Calculated properties

Calculations on the (100) surface of AlAu4Ti3 (space group I4/mmm) (4.4 Å film) with HISS yield a calculated Eg of 0.0 eV.
With HSE, we obtain for a (100) surface slab of NiScSn (about 10 Å thick) a calculated Eg of 0.0 eV.